1. CsSr4YAs4 (space group P21/c): r2SCAN net magnetic moment 0.00 μB/atom
2. orthorhombic Au2ScRuO6 (space group Imma, #74): r2SCAN+rVV10 net magnetic moment 0.00 μB/atom
3. WMoN4 (space group Pmmn): r2SCAN net magnetic moment 0.00 μB/atom
4. Ga2MoO6 (space group C2): r2SCAN net magnetic moment 0.00 μB/atom
5. RhSbTe2S (space group Pnma): vdW-DF3-opt2 net magnetic moment 0.00 μB/atom
6. ScMoN2 (space group P63/mmc): r2SCAN net magnetic moment 0.00 μB/atom
7. rhombohedral Li2Zn3P2H2 (space group R-3m, #166): r2SCAN net magnetic moment 0.00 μB/atom
8. quadruple perovskite CaCu3Fe4O12 (space group Im-3, #204): r2SCAN+U net magnetic moment 0.00 μB/atom